crystal  space group  case  theory  remark  result  experiment
HgZn4Se4Te  Imm2  -  r²SCAN+SOC  -  electron effective mass m* 0.09 m0  -
TaVMg2N4  P2/m, no. 10  -  SevenNet-0 (machine-learned potential)  -  G_VRH 64.55 GPa; aggregate Young's modulus Y (VRH) 174.5 GPa; VRH Poisson's ratio 0.351; longitudinal acoustic velocity (polycrystalline average) 6.426 km/s; polycrystalline transverse sound velocity 3.075 km/s; Debye characteristic temperature from elastic data 474.2 K  -
LaInTe2  R3m, no. 160  -  r²SCAN  -  mean atomic volume 38.2 Å3/atom  -
Cr3Ga  Fm-3m  -  MACE-MPA-0 (machine-learned potential)  without LO-TO splitting  highest phonon wavenumber at q = 0 (without LO–TO splitting) 256 cm⁻¹  -
Pb2PtCaO6  Cmmm, no. 65  under an applied pressure of 2.5 GPa  DFT-LDA  doubtful  density of electronic states g(E) within roughly 0.2 eV on either side of the Fermi level 0.251 states/eV per atom  -
ordered Cd0.5Zn0.5S  P-4m2, no. 115  +1.6% axial strain in the [001] direction  r²SCAN  -  strain energy E_s 0.752 meV/atom; applied uniaxial stress (σ > 0 for tension) 0.730 GPa  -
MgCa7SeSTe6  Pm, no. 6  -  r²SCAN  doubtful: the cell and its end members may not have kept one structure  alloy formation enthalpy from the Pm parent compounds Mg8SeSTe6 and Ca8SeSTe6 -2.073 meV/atom  -
Sr2NbO4  I4/mmm  +1% uniaxial strain along [110]  HSEsol  -  calculated energy band gap 0.00 eV  -
ZnNb2Hf2  I4/mmm, no. 139  -  PET-OMat-S (machine-learned potential)  -  G_VRH 41.99 GPa; aggregate Young's modulus Y (VRH) 113.1 GPa; C11 182.8 GPa; C12 100.4 GPa; C13 95.76 GPa; C33 159.3 GPa  -
InCuBa  P-6m2, no. 187  -  r²SCAN+rVV10  -  density of electronic states g(E) within roughly 0.2 eV on either side of the Fermi level 0.674 states/eV per atom; Fermi velocity averaged over the Fermi surface 5.383 10⁵ m/s  -
ordered InTe0.75S0.25  Pm, no. 6  -  PET-MAD-S 1.6 (machine-learned potential)  doubtful: it relaxed to a cell whose proportions differ from the given one's by over 8%  G_VRH 15.95 GPa; aggregate Young's modulus Y (VRH) 39.10 GPa; highest zone-center phonon frequency of the computed cell 283.0 cm⁻¹; alloy formation enthalpy from the Pnnm parent compounds InS and InTe 26.68 meV/atom; VRH Poisson's ratio 0.226; longitudinal acoustic velocity (polycrystalline average) 2.768 km/s  -
ZnHf2N  R-3m, no. 166  (0001) plane strained biaxially by -1.2%  HSE  -  density of electronic states g(E) within roughly 0.2 eV on either side of the Fermi level 0.302 states/eV per atom; strain energy E_s 4.333 meV/atom; mean in-plane stress (negative in compression) -3.672 GPa  -
B3N2P  Imm2, no. 44  (100) plane strained biaxially by -1.5%  HSE  -  calculated energy band gap 1.75 eV  -
ZnIn2S2Se2  C2  -  HSE  -  calculated direct band gap 2.150 eV  -
W3Mo  Cmmm  on the lattice of W3Cr  GGA-PBEsol  -  calculated energy band gap 0.00 eV  -
spinel zirconium(IV) nitride  -  -  GW (G₀W₀@r²SCAN)  -  calculated direct band gap 1.435 eV  Zr3N4 (cubic Th3P4 type, I-43d): band gap = 1.6 eV (direct; spectroscopy combined with theory, soft X-ray spectroscopy)
HgCdBeS3  Cm, no. 8  -  GGA-PBEsol  without LO-TO splitting  highest phonon wavenumber at q = 0 (without LO–TO splitting) 546 cm⁻¹  -
Y2GeMoO8  I-4  -  HSE  -  calculated direct band gap 4.170 eV  -
Bi2TeSe2  C2/m  -  r²SCAN+D3(BJ)  -  density 7.515 g/cc; avg. NN distance r_NN 2.926 Å; lattice parameter a 20.39 Å; unit cell dimension b 4.223 Å; cell parameter along the c axis 7.295 Å; conventional-cell β 98.11 °  Bi2TeSe2 (tetradymite structure, R-3m): density = 7.94 g/cm³ (from X-ray cell)
GeIBr2  C2/m  at 4 GPa  optB88-vdW  -  mean atomic volume 30.7 Å3/atom  -
Al2Bi2BaO7  R32, no. 155  (0001) plane strained biaxially by +1.5%  r²SCAN  -  lowest optical-branch frequency at the BZ center (negative for an imaginary mode) 31.24 cm⁻¹  -
BAl3Sb4  R3m  -  r²SCAN  -  mean atomic volume 26.7 Å3/atom  -
PdSnF6  R-3  +1.5% biaxial strain in the (0001) plane  r²SCAN  -  density of electronic states g(E) within roughly 0.2 eV on either side of the Fermi level 0.865 states/eV per atom; strain energy E_s 0.149 meV/atom; mean in-plane stress (negative in compression) 0.172 GPa  -
ScC3O6H3  R3m, no. 160  fixed YC3O6H3 cell  DD-RSH-CAM  -  calculated direct band gap 7.564 eV  -